compound & space group & system & theory & remark & emission width at 0 K (hole capture at charge +1) [eV] \\
\hline
monoclinic HfO2 & P21/c & Sn on Hf's site next to a vacancy of O, on the O site with 3 Hf neighbours at a mean 2.08 Å, net spin 0 μB at charge +2 and 1 μB at charge +1, in a metastable form at charge +2 & r²SCAN & one charge is never the lowest (negative U); the host also self-traps holes; such values missed their lab check & 0.51 \\